Crystal & Space group & System & Functional & Result \\
\hline
NbOI$_{2}$ & C2 & (401) slab, I termination above I, NbO, I and NbO, from the bulk band edges & HSE06 & conduction band minimum below the vacuum level 4.46 eV \\
InP & - & interstitial Ga diffusion, zinc-blende, +3 charge state & HSE06 & three-dimensional diffusion barrier 1.46 eV \\
low quartz (SiO$_{2}$) & - & $\mathrm{Al_{Si}}$-$\mathrm{Li_{i}}$ & HSE06 & defect magnetic moment μ in the q = +1 state 1 Bohr magnetons; defect magnetic moment μ in the q = 0 state 0 Bohr magnetons \\
BaSr3O4 & Cmmm & N on O's site, site 4i at 0 0.26 0 & r2SCAN with HSE06 band edges & E$_{ZPL}$ (hole capture, initial charge -1) 2.37 eV; structural relaxation energy after a defect of charge -1 captures a hole 0.84 eV; average vibrational quantum for hole capture by a center of charge -1 37 meV; S (Huang–Rhys, lower bound) for h⁺ capture at q = -1 22.3; crossing-point barrier for nonradiative multiphonon hole capture by the center in charge state -1 0.70 eV; emission peak energy for radiative hole capture in charge state -1 1.54 eV \\